According to r²SCAN, NiRuSc2 (space group P4/mmm) has a distance between the nearest scandium and nickel atoms of 2.75 Å and a distance between the nearest scandium and ruthenium atoms of 2.75 Å.